{"formula": "hydroxylated monoclinic ZrO2(001), with 7.5 bridging OH per nm², after replacing 7.5 OH per nm² by F", "case": "1.07 nm² supercell", "xc": "r2SCAN+rVV10", "remark": "from a provisional projection", "mean F-Zr ICOHP (added F bonded to 2 Zr) [eV]": -3.63, "mean F-Zr bond order ICOBI (added F bonded to 2 Zr)": 0.39}
{"formula": "Ni2Al3", "sg": "P-3m1", "case": "vacancy-mediated migration of rhodium, on the Al sublattice, in a pair with one Al vacancy", "xc": "DFT (r2SCAN)", "remark": "not checked against measurements; activation energies built on it missed their lab check", "migration barrier (within the (001) plane) [eV]": 1.31, "upper bound on the migration barrier (in all three dimensions) [eV]": 1.56, "top of the highest hop in which the guest moves (above the lowest guest-vacancy pair) [eV]": 1.31}
{"formula": "beta-Ga2O3", "sg": "C2/m", "case": "Fe on Ga's site next to In on Ga's site, charge +1, spin 2, on the Ga site with 6 O at a mean 2.00 Å and the Ga site with 6 O at a mean 2.00 Å, about C1 symmetry, nucleus: O with 3 Ga at 1.86 to 2.07 Å and 1 Fe at 2.10 Å, 2.1 Å from the atom with the most spin", "xc": "hybrid DFT (HSE06)", "remark": "the ground state is unsure", "isotropic ¹⁷O hyperfine coupling a [MHz]": -13.1, "axial ¹⁷O hyperfine coupling b (A∥ = a + 2b) [MHz]": -4.53, "quadrupole coupling eQVzz/h of ¹⁷O [MHz]": -2.41, "field-gradient asymmetry η": 0.26, "net spin on the atom (in its Voronoi cell) [electrons]": 0.098, "net s spin on the atom (in its PAW sphere) [electrons]": 0.007}
{"formula": "gas-phase ligand-exchange reaction WOF4 + Al(C2H5)3 → WO(C2H5)F3 + Al(C2H5)2F", "xc": "r2SCAN-D4//ωB97X-D3(BJ)", "remark": "not checked against measurements", "reaction enthalpy at 298 K [kJ/mol]": -70.4}